First-principles data

Formula, Space group, Case, Theory, Result, measured
rhombohedral TiCrC₂, R-3m, -, PET-OMat-S (machine-learned potential), lowest optical phonon frequency at Γ (imaginary shown as negative) 139.5 1/cm, -
Cd2Mg3S3Se2, R3m, -, MACE-MPA-0 (machine-learned potential), lowest optical phonon frequency at Γ (imaginary shown as negative) 31.88 1/cm, -
cubic perovskite barium metatitanate, -, -, PBE, lowest optical phonon frequency at Γ (imaginary shown as negative) -247.4 1/cm; mean electronic dielectric constant ε_∞ 6.782, BaTiO3 (P4mm): electronic permittivity 5.76 (square of refractive index)
tetragonal MnFe₂Pd₉, P4/mmm, -, MACE-MPA-0 (machine-learned potential), lowest optical phonon frequency at Γ (imaginary shown as negative) 75.34 1/cm, -
alpha-cobalt metal, -, -1.5% biaxial strain in the (0001) plane, MEAM (force field), lowest optical phonon frequency at Γ (imaginary shown as negative) 154.6 1/cm, -
MgCu₂ Laves phase, -, at 5 GPa, SevenNet-l3i5 (machine-learned potential), lowest optical phonon frequency at Γ (imaginary shown as negative) 83.78 1/cm, -
monoclinic InGaAlN₃, Cm, -, PET-OMat-S (machine-learned potential), lowest optical phonon frequency at Γ (imaginary shown as negative) 97.23 1/cm, -
AlInPSb, Pmm2, -, PBEsol, lowest optical phonon frequency at Γ (imaginary shown as negative) 62.66 1/cm, -